{"compound": "HgMgS2", "system": "(110) film, about 11 Å thick ({100} on the underlying cubic axes)", "method": "GGA-PBE", "work function Φ [eV]": 4.9}
{"compound": "Janus SnSSe", "space_group": "P3m1, trigonal", "system": "2D form, 4 layers", "method": "r2SCAN+D3(BJ)", "remark": "doubtful", "EA [eV]": 5.1}
{"compound": "tin carbide", "space_group": "P63mc, hexagonal", "system": "bismuth-on-tin substitution (site 2 of 2), 1 in 16", "method": "r²SCAN", "remark": "doubtful: the moment doesn't fit the electron count, so bands are partly filled on this k-mesh", "total spin magnetic moment of the cell [μ_B]": 0.667, "highest spin moment of any atom [μ_B]": 0.086}
{"compound": "(010) α-lead(II) fluoride surface", "space_group": "Pnma, orthorhombic", "system": "3.9 Å film", "method": "r²SCAN", "EA [eV]": 1.8}
{"compound": "SnSi3", "space_group": "P-3m1, trigonal", "system": "germanium-on-silicon substitution (next to 4 Si), 1 in 24", "method": "r²SCAN", "energy of substitution [eV]": 0.0}
{"compound": "zinc metastannate", "space_group": "C2/m, monoclinic", "method": "GGA-PBEsol", "mean atomic volume [Å³/atom]": 13}
{"compound": "CaHf2O5", "space_group": "Cmcm", "system": "N substituting for O (next to 2 Ca and 2 Hf), 1 in 20", "method": "LDA", "energy of substitution [eV]": 6.0}
{"compound": "gallium(III) nitride", "system": "aluminum-on-gallium substitution, 1 in 18", "method": "GGA-PBE", "remark": "doubtful: it includes the strain energy of another functional's geometry", "energy of substitution [eV]": -1.9}
{"compound": "NaPtInPb", "space_group": "F-43m, cubic", "method": "GGA-PBE", "average DOS within approximately ±0.2 eV of the Fermi level [states/eV per atom]": 0.338, "mean Fermi velocity ⟨v_F⟩ [10⁵ m/s]": 8.810}
{"compound": "(001) rutile titania surface", "system": "5.9 Å film", "method": "GGA-PBE", "γ_surf [J/m^2]": 0.9, "experimental value": "TiO2 (rutile, P42/mnm): mean surface energy 2.2 J/m² (anhydrous surface)"}
{"compound": "PbZnS2", "space_group": "R-3m", "system": "In substituting for Pb, under -4.5% of biaxial strain in the (0001) plane (on the ordered crystal's own axes), 1 in 8", "method": "PET-OMat-S (machine-learned potential)", "remark": "doubtful: it includes the strain energy of another functional's geometry", "energy of substitution [eV]": -0.6}
{"compound": "rock-salt VC", "space_group": "Fm-3m", "system": "(001) surface, 10.3 Å film", "method": "WC", "remark": "doubtful: it includes the strain energy of another functional's geometry", "γ_surf [J/m^2]": 1.5, "experimental value": "VC (Fm-3m): mean surface energy 1.35 J/m²"}
{"compound": "AgP2VSe6", "space_group": "C2", "system": "sheet, 2 layers", "method": "LDA", "highest spin moment of any atom [μ_B]": 2.254}
{"compound": "PtPdSi", "space_group": "I-4m2, tetragonal", "system": "neutral silicon-on-platinum antisite defect, under +3% of biaxial strain in the (001) plane, 24-atom cell, from the pure elements", "method": "GGA-PBEsol", "E_form [eV]": 2.0}
{"compound": "NbSeTe", "space_group": "P3m1, trigonal", "method": "PBE+D3(BJ)", "a-axis lattice constant [Å]": 3.512, "cell parameter along the c axis [Å]": 25.48}
{"compound": "InGaAlP3", "space_group": "P3m1", "method": "HSE06@PBE", "calculated energy band gap [eV]": 1.8}